DFT results

Task: estimate the r2SCAN+U result for Cs2Cr(NO3)5 (P3221).
Answer: 5p-projected electron count per Cs site in the occupied bands 6.0, occupied Cs 5p band center relative to the valence band maximum -5.47 eV, 3d-projected electron count per Cr site in the occupied bands 4.1, occupied Cr 3d band center relative to the valence band maximum -1.80 eV, 2p-projected electron count per N site in the occupied bands 1.8 and occupied N 2p band center relative to the valence band maximum -7.72 eV

Q: What does r²SCAN give for Cu1 O8 Sc1 W2 (C2/c)?
A: The 3d-projected electron count per Cu site in the occupied bands is 9.6, the occupied Cu 3d band center relative to the valence band maximum is -0.84 eV, the 3d-projected electron count per Sc site in the occupied bands is 1.1, the occupied Sc 3d band center relative to the valence band maximum is -5.62 eV, the 5d-projected electron count per W site in the occupied bands is 3.1 and the occupied W 5d band center relative to the valence band maximum is -6.66 eV.

Task: estimate the r²SCAN result for B4 Fe3 Mg1 (Cmcm).
Answer: 3d-projected electron count per Fe site in the occupied bands 6.9, barycentre of the filled part of the Fe 3d band referenced to the Fermi energy -2.45 eV, 2p-projected electron count per B site in the occupied bands 2.6 and barycentre of the filled part of the B 2p band referenced to the Fermi energy -4.68 eV

Task: estimate the r²SCAN result for Al12 Ni7 (P$\bar{1}$).
Answer: 3d-projected electron count per Ni site in the occupied bands 8.9, barycentre of the filled part of the Ni 3d band referenced to the Fermi energy -2.68 eV, 3p-projected electron count per Al site in the occupied bands 2.3 and barycentre of the filled part of the Al 3p band referenced to the Fermi energy -4.61 eV